the reaction Ru(PhEt)(chd)* → Ru(PhEt)* + chd* on Ru(0001) precovered with 5.0 H per nm², 1.59 nm² cell, PhEt: ethylbenzene, chd: 1,3-cyclohexadiene
functional: optB88-vdW//rev-vdW-DF2
remark: the same calculation in rev-vdW-DF2 missed its lab check on clean surfaces' barriers; the search may have missed a lower arrangement of the layer; no saddle, and the path may rise further
energy of the proposed path's top above the adsorbed reactant: 2.99 eV
energy of the proposed path's top relative to the gas-phase reactant: 1.19 eV